Simulation summary

formula & system & method & remark & ²H quadrupolar coupling constant (C_Q) [MHz] & quadrupolar asymmetry \\
\hline
low-density a-InGaZnO$_4$ (ρ = 5.24 g/cm³) & H atom (neighbours Ga at 1.62 Å (which has 3 O), In at 2.31 Å (5 O); nearest O at 2.78 and 2.79 Å) at an O vacancy holding one H (charge -1; as H on metal; the missing O was bonded to 2 In and 1 Ga; nearest metals Ga at 1.8 Å, In at 2.2 Å, In at 2.5 Å, Ga at 3.2 Å and In at 3.5 Å) & HSE06 on r2SCAN geometries & such values missed their lab check, which had only other elements; a learned potential made the glass; metals trap two of the electrons, and in HSE06 such forms are almost never as stable as charge +1; includes a lasting rearrangement of the glass & 0.066 & 0.06 \\